interstitial H near the interfaces of HfO2 over SiO2 on Si(001), 1.3 Å inside amorphous SiO2 from interface 1 between SiO2 and the upper (001) surface of Si, coordinated by 1 Si (q = +1) or 1 Si (q = -1)
functional: HISS
remark: one site in one model; a metastable level in HSE06; its rebonding leaves an atom further out short of a bond; the same calculation in HSE06 missed its lab check
E_t − E_v (0/-1), Si: 0.32 eV

interstitial H near the Si3N4/Si(111) interface, Δz = 2.4 Å into Si from interface 1, 1 Si bonded in the +1 state, 1 Si in the -1 state
functional: DFT-HSE06
remark: one site in one model; a metastable level; this method missed its lab check
E_t − E_v (0/-1), Si: 0.92 eV
CTL (0/-1) depth below the Si CBM: 0.21 eV
(0/-1) charge transition level above the a-Si3N4 VBM: 2.39 eV
E_C − E_t (0/-1, a-Si3N4): 2.05 eV

H-decorated O vacancy close to the interface of SiO2 on Si(001), 1.1 Å deep in a-SiO2, measured from interface 1
functional: HISS
remark: one site in one model; one charge is only metastable; the passivant doesn't stay bonded at the defect; the same calculation in HSE06 missed its lab check
E_t − E_v (+3/+1), Si: -1.26 eV

interstitial O near the Si4O5N2/Si(001) interface, 0.1 Å inside a-Si4O5N2 from interface 1, Si coordination number 2 (q = 0) and 2 (q = -2)
functional: HISS
remark: one site in one model; one charge is only metastable; its rebonding leaves an atom further out short of a bond; the same calculation in HSE06 missed its lab check
E_t − E_v (0/-1), Si: 4.36 eV
E_t − E_v (0/-2), Si: 2.69 eV

F-decorated O vacancy close to the interface of HfO2 on Si(001), depth 1.1 Å into a-HfO2 above interface 1, the upper Si(001) face
functional: TASK
remark: one site in one model; one charge is only metastable; includes a wider rearrangement of the stack; the same calculation in HSE06 missed its lab check
E_t − E_v (+1/0), Si: 1.69 eV

near-interfacial V_Si center in a Si2N2O-on-Si(001) stack, 5.0 Å from interface 2 into the Si, bonded to 4 Si atoms
functional: DFT-HSE06
remark: one site in one model; one charge is only metastable; a nearby site is lower; a lower state of another sort isn't counted; its rebonding leaves an atom further out short of a bond; not converged with the cell's size; this method missed its lab check
E_t − E_v (+2/+1), Si: -0.07 eV
CTL (+2/+1) depth below the Si CBM: 1.19 eV
(+2/+1) charge transition level above the a-Si2N2O VBM: 1.73 eV
E_C − E_t (+2/+1, a-Si2N2O): 3.28 eV
E_t − E_v (+1/0), Si: -0.05 eV
CTL (+1/0) depth below the Si CBM: 1.17 eV

interstitial H near the interfaces of ZrO2 over SiO2 on Si(001), at 0.7 Å from interface 2 into a-SiO2 (first a-SiO2/ZrO2 interface), q = +1: bonded to 1 O, q = -1: bonded to 2 Zr
functional: TASK
remark: one site in one model; one charge is only metastable; the H stays a proton, with its electrons on the stack's own atoms; its depth differs with its charge; the same calculation in HSE06 missed its lab check
E_t − E_v (0/-1), Si: -0.90 eV